r2SCAN+U predicts that CsNiNbO₂F₄ in C2, #5 has a calculated minimum direct band gap of 3.60 eV.
HSE06 gives Ba₂AcIrO₆ in C2/m, #12 a calculated minimum direct band gap of 1.38 eV.
HSE06 gives CaFeO₂I in C2/m, #12 a calculated minimum direct band gap of 2.47 eV and a calculated SOC-corrected band gap of 2.28 eV.
HSE06 predicts that EuZr(AsO4)2 in C2/m has a calculated minimum direct band gap of 1.58 eV.
HSE06 gives Y₂GeMoO₈ in I-4, #82 a calculated minimum direct band gap of 4.03 eV and a calculated SOC-corrected band gap of 3.88 eV.
HSE06 predicts that KEuZnS₃ in Cmcm, #63 has a calculated minimum direct band gap of 1.31 eV.
HSE06 gives Ni₃Co₃Te₂O₁₆ in Cm, #8 a calculated minimum direct band gap of 0.43 eV.
HSE06 gives BaGeB2Se6 in P1 a calculated minimum direct band gap of 2.87 eV and a calculated SOC-corrected band gap of 2.59 eV.
HSE06 gives TbUSe₄ in C2/m, #12 (remark: 4f levels left out) a calculated minimum direct band gap of 1.74 eV.
HSE06 gives SrLaCoMnO₆ in Cm, #8 a calculated minimum direct band gap of 2.53 eV.
HSE06 predicts that ordered NaMg₀.₅Zn₀.₅Sb in Ibam, #72 has a calculated minimum direct band gap of 1.21 eV, a calculated SOC-corrected band gap of 0.76 eV and a calculated lowest direct bandgap including spin-orbit interaction of 1.03 eV.
r2SCAN+U gives LiSr₃FeO₆ in R-3c, #167 a calculated minimum direct band gap of 1.69 eV.
HSE06 gives KCeCdBr₆ in P-31c, #163 a calculated minimum direct band gap of 4.25 eV.
HSE06 gives SrAg₂RuCl₈ in P-1, #2 a calculated minimum direct band gap of 1.19 eV.
r2SCAN+rVV10 gives C5H11NO in P21/c a calculated minimum direct band gap of 5.54 eV.
HSE06 gives Bi₂MnTiO₆ in R3, #146 a calculated minimum direct band gap of 3.35 eV and a calculated SOC-corrected band gap of 2.79 eV.
r2SCAN predicts that Ba₃PtAl₁₀O₂₀ in C2/m, #12 has a calculated minimum direct band gap of 3.25 eV and a calculated SOC-corrected band gap of 3.22 eV.
HSE06 gives NaMn(SO₄)₂ in C2/m, #12 a calculated minimum direct band gap of 2.86 eV.
HSE06 gives SrLu2S4 in Pnma a calculated minimum direct band gap of 2.71 eV and a calculated SOC-corrected band gap of 2.70 eV.
HSE06 predicts that Ga2PaBr6 in R-3 has a calculated minimum direct band gap of 3.14 eV.
HSE06 gives Ba(OH)Br in P6₃mc, #186 a calculated minimum direct band gap of 5.84 eV, a calculated SOC-corrected band gap of 5.68 eV and a calculated lowest direct bandgap including spin-orbit interaction of 5.68 eV.
r2SCAN+U+rVV10 gives Ni3(P2O7)2 in P-1 a calculated minimum direct band gap of 0.24 eV.
r2SCAN gives NaLi₂(NH)(NH₂) in Pm, #6 a calculated minimum direct band gap of 1.89 eV.
HSE06 predicts that FeTiTe₃ in P2₁/m, #11 has a calculated minimum direct band gap of 0.62 eV and a calculated SOC-corrected band gap of 0.52 eV.
HSE06 predicts that Cs₂Am₃O₆ in C2/m, #12 has a calculated minimum direct band gap of 0.45 eV.
r2SCAN+rVV10 gives CaAl2Br8 in C2/m a calculated minimum direct band gap of 4.57 eV.
HSE06 gives Al₂CO in I-42d, #122 a calculated minimum direct band gap of 3.28 eV and a calculated SOC-corrected band gap of 2.84 eV.
r2SCAN gives BaCO₃ in C2/m, #12 a calculated minimum direct band gap of 4.83 eV.
HSE06 gives LiScHfO4 in Imma a calculated minimum direct band gap of 5.48 eV, a calculated SOC-corrected band gap of 5.44 eV and a calculated lowest direct bandgap including spin-orbit interaction of 5.44 eV.
HSE06 gives NaTl₃Np₂S₆ in C2/m, #12 a calculated minimum direct band gap of 1.55 eV.
HSE06 predicts that C₁₉H₁₆BrOP in P2₁, #4 has a calculated minimum direct band gap of 4.15 eV and a calculated SOC-corrected band gap of 4.15 eV.
HSE06 predicts that CsK₂MoS₄ in Fmm2, #42 has a calculated minimum direct band gap of 1.10 eV.